Computed values

BaAuSn [Imm2, No. 44] / r2SCAN+rVV10 / density 8.74 g/cm3 / energy relative to competing phases -39 meV/atom / cohesive energy 3.98 eV atom⁻¹ / density of states at the Fermi energy 0.27 per eV per atom
CaZn₂Sb₂ [P3̄m1, No. 164] / DFT (r2SCAN) / density 5.40 g/cm3 / energy relative to competing phases -42 meV/atom / cohesive energy 2.58 eV atom⁻¹
Ta₄N₅ [I4/m, No. 87] / r2SCAN+rVV10 / density 13.20 g/cm3 / energy relative to competing phases 41 meV/atom / cohesive energy 7.71 eV atom⁻¹ / density of states at the Fermi energy 0.16 per eV per atom
NdZnSbO [P4/nmm, No. 129] / DFT (r2SCAN) / density 6.93 g/cm3 / energy relative to competing phases -46 meV/atom
Pa₃Au₄Zn₂ [C2/m, No. 12] / r2SCAN+rVV10 / density 14.84 g/cm3 / energy relative to competing phases -21 meV/atom / cohesive energy 4.82 eV atom⁻¹ / density of states at the Fermi energy 0.64 per eV per atom
GaV₄S₈ [F4̄3m, No. 216] / DFT (r2SCAN) / density 3.85 g/cm3 / energy relative to competing phases -19 meV/atom / cohesive energy 4.61 eV atom⁻¹ / density of states at the Fermi energy 0.21 per eV per atom
InSnS3 [R-3] / r2SCAN+rVV10 / density 4.63 g/cm3 / energy relative to competing phases 130 meV/atom / cohesive energy 3.59 eV atom⁻¹
Mn₄RhS₈ [C2/m, No. 12] / DFT (r2SCAN) / density 4.22 g/cm3 / energy relative to competing phases 44 meV/atom / cohesive energy 4.03 eV atom⁻¹
Zr₅Bi [R32, No. 155] / DFT (r2SCAN) / density 7.84 g/cm3 / energy relative to competing phases 88 meV/atom / cohesive energy 5.25 eV atom⁻¹ / density of states at the Fermi energy 0.90 per eV per atom
Li₄VO₄F [P2₁, No. 4] / DFT (r2SCAN) / density 2.58 g/cm3 / energy relative to competing phases 7 meV/atom / cohesive energy 4.98 eV atom⁻¹
rhombohedral antimony [R3̄m, No. 166] / r2SCAN+rVV10 / density 6.57 g/cm3 / energy relative to competing phases 0 meV/atom / cohesive energy 2.77 eV atom⁻¹ / density of states at the Fermi energy 0.07 per eV per atom; vs lab value: density = 6.691 g/cm³ (293 K), cohesive energy = 62.7 kcal/mol
Sc4ZrO [R-3m] / DFT (r2SCAN) / density 4.01 g/cm3 / energy relative to competing phases 37 meV/atom / cohesive energy 5.15 eV atom⁻¹ / density of states at the Fermi energy 0.74 per eV per atom
AgHg2BS4 [I-4] / DFT (r2SCAN) / density 6.45 g/cm3 / energy relative to competing phases 49 meV/atom / cohesive energy 2.98 eV atom⁻¹
Sn₅Te₆ [C2/m, No. 12] / DFT (r2SCAN) / density 6.22 g/cm3 / energy relative to competing phases 11 meV/atom / cohesive energy 2.95 eV atom⁻¹ / density of states at the Fermi energy 0.45 per eV per atom
Rh₃ZnB [Pm3̄m, No. 221] / DFT (r2SCAN) / density 9.73 g/cm3 / cohesive energy 5.02 eV atom⁻¹ / density of states at the Fermi energy 0.736 per eV per atom
germanium / DFT (r2SCAN) / density 5.28 g/cm3 / energy relative to competing phases 1 meV/atom / cohesive energy 3.88 eV atom⁻¹; vs lab value: density = 5.323 g/cm³ (cubic, 298 K), cohesive energy = 3.9 eV per atom (diamond)